First-principles data

Within PBEsol on HSE06 geometries, a Si dangling bond (backed by three Si) (charge 0; spin moment 1 μB; 0.7 Å into the Si from the Si/SiO2 interface at the channel's lower face; nearest its centre are Si at 0.0 Å, Si at 2.3 Å and Si at 2.3 Å) in a stack of (001) silicon with HfO2 over an interlayer of SiO2 (remark: atoms' shifts narrowly missed their lab check; one small model of the interface) is found to have an initial-state O 1s binding-energy shift caused by the defect (one atom 3.7 Å from the defect's centre) of -0.01 eV, an initial-state Si 2p binding-energy shift caused by the defect (mean over 2 atoms 3.7 Å from the defect's centre) of -0.05 eV, an initial-state Si 2p binding-energy shift caused by the defect (mean over 2 atoms 3.8 Å from the defect's centre) of -0.04 eV and an initial-state Si 2p binding-energy shift caused by the defect (mean over 2 atoms 4.0 Å from the defect's centre) of -0.03 eV. An In atom (neighbours O at 2.06, 2.06, 2.09, 2.18 and 2.23 Å; nearest metal Zn at 2.89 Å; 3.54 Å from the defect) at an O vacancy holding one H (charge 0; as H on metal; the missing O was bonded to 1 In and 2 Ga; nearest metals Ga at 1.6 Å, In at 2.1 Å, Ga at 2.4 Å, In at 3.5 Å and Zn at 3.5 Å) in amorphous InGaZnO4 of low density (5.53 g/cm³) was studied in LAK on r2SCAN geometries (remark: not checked against measurements; a learned potential made the glass; the isotropic part lacks core polarization; this form is never the stable one in HSE06), where its isotropic ¹¹⁵In hyperfine coupling equals 35.5 MHz, its principal ¹¹⁵In hyperfine value (smallest in size) equals 29.4 MHz, its principal ¹¹⁵In hyperfine value (middle in size) equals 30.0 MHz and its principal ¹¹⁵In hyperfine value (largest in size) equals 47.2 MHz. Within rev-vdW-DF2, CCHC on Rh(211) (remark: this method missed its lab check) is found to have a formation energy (against CH4(g) and H2(g)) of 3.31 eV. Within a collision-limit estimate on ωB97M(2)//PBE0-D3(BJ), the gas-phase reaction AsCl2(NH2) → AsCl2 + NH2 (remark: not checked against measurements) is found to have a log10 of an upper bound on the high-pressure rate constant in s⁻¹ (200 °C) of -14.9, a log10 of an upper bound on the high-pressure rate constant in s⁻¹ (300 °C) of -9.2 and a log10 of an upper bound on the high-pressure rate constant in s⁻¹ (400 °C) of -5.2. Within optB88-vdW//rev-vdW-DF2, the reaction MoOCl4(g) + Si2H6(g) → Mo(s) + 2 SiCl2(g) + 3 H2(g) + 1/2 O2(g) (remark: this method missed its lab check, putting depositions too far uphill) is found to have an electronic reaction energy of 2.91 eV, a reaction free energy with each gas at 1 bar (200 °C) of 0.51 eV, a reaction free energy with each gas at 1 bar (300 °C) of 0.06 eV and a reaction free energy with each gas at 1 bar (400 °C) of -0.40 eV. an isolated Al adatom on Cu(111) under 1.5% biaxial tensile strain was studied in transition-state theory on RPBE with r2SCAN+rVV10's prefactor (remark: not checked against measurements; only a scale, as the barrier is under 3 kT), where its rate per path of hopping in the easiest direction (25 °C) equals 4.9e+11 s⁻¹, its rate per path of hopping in the easiest direction (100 °C) equals 6.9e+11 s⁻¹, its rate per path of hopping in the easiest direction (250 °C) equals 1e+12 s⁻¹ and its rate per path of hopping in the easiest direction (400 °C) equals 1.2e+12 s⁻¹. The reaction O-H* + TiI4 → O-TiI3* + HI (first ligand exchange) on (101) face of α-cristobalite (SiO2) bearing 4.9 single silanols (≡Si–OH) per square nanometre (calculated in a cell of 1.63 square nanometers) was studied in transition-state theory on RPBE//r2SCAN+rVV10 (remark: r2SCAN+rVV10 missed its lab check on barriers), where its log10 of the rate of crossing the barrier in s⁻¹ (from the gas at 1 Torr, per free site, 100 °C) equals -17.6, its log10 of the rate of crossing the barrier in s⁻¹ (from the gas at 1 Torr, per free site, 200 °C) equals -14.1, its log10 of the rate of crossing the barrier in s⁻¹ (from the gas at 1 Torr, per free site, 300 °C) equals -11.8 and its log10 of the rate of crossing the barrier in s⁻¹ (from the gas at 1 Torr, per free site, 400 °C) equals -10.2. Within RPBE//r2SCAN+rVV10, the reaction BH3(g) → BH2* + H* (dissociative adsorption) at neighbouring atoms of two dimers in one row (bare Si and bare Si) on adsorbate-free Si(001)-(2×1) (cell cross-section 2.36 nm² parallel to the surface) (remark: not checked against measurements; the path was followed in a higher electronic state) is found to have a reaction energy (from the separated reactants to the product) of -1.29 eV. A C substitutional on O (C_O) in baddeleyite-type HfO2 (charge +4, at a 3-fold site of O, C1 symmetry, local vibrational mode: the 2nd highest of 3, mainly a stretch of O-C) was studied in r2SCAN (remark: its lab check passed, but had no case like this), where its isotope shift of the harmonic wavenumber (¹³C in place of ¹²C at the defect's C) equals -30.8 cm-1 and its isotope shift of the harmonic wavenumber (¹⁸O in place of ¹⁶O at an O 1.33 Å from the defect's C) equals -17.8 cm-1. the reaction Ru(tmm)* → Ru* + tmm* on Ru(10-11) (tmm: trimethylenemethane) was studied in RPBE//rev-vdW-DF2 (remark: this method puts whole depositions too far uphill), where its reaction energy (each species adsorbed separately) equals 0.04 eV. Within r2SCAN+rVV10, wurtzite GaN containing 25 at.% lutetium relative to total cations (σ = 0, single SQS configuration, Ga36Lu12N48) is found to have an effective coordination number of Ga of 4.0, a mean bond length of Ga of 1.962 Å, an effective coordination number of Lu of 4.0, a mean bond length of Lu of 2.166 Å, an effective coordination number of N of 3.8 and a mean bond length of N of 1.993 Å. Within r2SCAN, O-site vacancy in amorphous quaternary In–Ga–Zn–O, In:Ga:Zn = 3:1:1 (E_F at CBM, ½O2 as reference state, 168-atom structure no. 6) (remark: a learned potential made the glass; not checked against measurements) is found to have a formation energy at the most stable site (charge +2) of 1.55 eV and a formation energy at the most stable site (charge 0) of 2.39 eV. gaseous VI (name: vanadium monoiodide) was studied in CCSD(T)//ωB97X-D3(BJ) (remark: not checked against measurements; a ground state's spin is unsure; probably a little low, as the bonds to iodine come out too short), where its anion vertical detachment energy equals 1.42 eV. Within RPBE//r2SCAN+rVV10, the etch step NF3(g) → F (on 1 In) + NF2 (on 1 P) (NF3 breaking its N-F bond) on clean InP(110) (simulation cell with a 1.47 nm² cross-section parallel to the surface) (remark: not checked against measurements) is found to have an adsorption energy before reaction (negative if bound) of 0.17 eV and a reaction energy (from the separated reactants to the product) of -1.51 eV. Within LAK on r2SCAN geometries, an In atom (bonded to 5 O; 2.97 Å from the defect) at interstitial H (charge -1; as a hydroxyl; nearest metals In at 2.7 Å, In at 2.7 Å, Ga at 2.9 Å, In at 3.0 Å and In at 3.0 Å) in a-In-Ga-O (cation ratio In:Ga = 1:1) (remark: such values missed their lab check, which had only other elements; a learned potential made the glass; metals trap two of the electrons, and in HSE06 such forms are almost never as stable as charge +1) is found to have a quadrupole coupling C_Q of ¹¹⁵In of 286 MHz. polar orthorhombic (Pca21) Hf0.5Zr0.5O2 with In on 12.5% of the cation sites and Nb on 12.5% of the cation sites (stress-free, one quasi-random Hf12Zr12In4Nb4O64 cell, uniform polarization reversal through the tetragonal structure) was studied in HSE06 on r2SCAN+rVV10 geometries, where its calculated band gap (at the transition state) equals 4.7 eV.